Within PBEsol on HSE06 geometries, the complex formed by vanadium replacing silicon and a carbon-on-silicon antisite in 4H-SiC (4H polytype, charge -1, spin 1, on the quasi-cubic site of Si and the quasi-cubic site of Si, about C1 symmetry, nucleus: Si with 4 C at 1.83 to 1.90 Å, 3.11 Å from the atom with the most spin) (remark: the isotropic part lacks core polarization) is found to have an isotropic ²⁹Si hyperfine coupling a of -21.0 MHz and an axial ²⁹Si hyperfine coupling b (A∥ = a + 2b) of -0.85 MHz. An O atom (neighbours Ga at 1.81 Å (which has 4 O), Ga at 1.85 Å (3 O), In at 2.24 Å (6 O); 3.26 Å from the defect) at an O vacancy (charge 0; the missing O was bonded to 1 In and 2 Ga; nearest metals Ga at 1.7 Å, Ga at 1.8 Å, In at 2.6 Å, In at 3.2 Å and Zn at 3.5 Å) in amorphous In-Ga-Zn oxide (In:Ga:Zn = 2:3:1) was studied in r2SCAN with a full core hole (remark: such values missed their lab check; a learned potential made the glass), where its shift of the onset of the O K-edge absorption (relative to the same atom without the defect) equals -0.30 eV and its shift of the centroid of the O K-edge absorption (relative to the same atom without the defect) equals 0.33 eV. Within r2SCAN ΔSCF on HSE06 geometries, a Si atom (bonded to 1 H at 1.70 Å, 3 Si at 2.32 to 2.33 Å and 1 Ge at 2.56 Å; bonded to the added H; 7.7 Å into the Si0.75Ge0.25 from the interface) at interstitial H (charge -1; 8.7 Å into the Si0.75Ge0.25 from the interface) in a stack of SiO2/Si0.75Ge0.25(001) stack with the Si0.75Ge0.25 coherently strained to silicon (remark: atoms' shifts narrowly missed their lab check; one small model of the interface; the alloy is an ordered stand-in; the frozen core made Si's shifts 12% too large in test molecules) is found to have a core-level Si 2p binding-energy shift (relative to the same atom without the defect) of -0.49 eV. Within ωB97X-D3(BJ), the transition state of the gas-phase ligand exchange TaH3Cp2 + AlCl3 → TaH3CpCl + AlCpCl2 (2-step reaction in the singlet state, step 2) is found to have a Al-C distance (bond that the reaction forms) of 2.03 Å and a Al-C Mayer bond order (bond that the reaction forms) of 0.98.